| crystal | space group | method | remark | formation enthalpy [eV/atom] |
|---|---|---|---|---|
| TiW3Si2C6 | P3m1 | MACE-MPA-0 (machine-learned potential) | - | 0.16 |
| HfZr5N5 (hafnium zirconium nitride) | C2/m, No. 12 | PET-OMAD-S (machine-learned potential) | - | -1.85 |
| Ca2IrO4 | I4/mmm | OFR2 | - | -1.99 |
| S2I | C2/m | PBEsol+D3(BJ) | doubtful: it includes the strain energy of another functional's geometry | -0.15 |
| Cd4SnTe5 (cadmium tin telluride) | R-3m, No. 166 | SevenNet-l3i5 (machine-learned potential) | - | -0.29 |
| C5Ge3Si4 | P3m1, No. 156 | MS-B86bl | doubtful: it includes the strain energy of another functional's geometry | 0.64 |
| CuInO2 (copper indium oxide) | C2, No. 5 | r²SCAN | doubtful: it includes the strain energy of another functional's geometry | -1.09 |
| LiYbCu2P2 (lithium ytterbium copper phosphide) | P-3m1, No. 164 | LDA | doubtful: differences from other cells or methods may come from unequal k-meshes, smearings or other settings | -0.87 |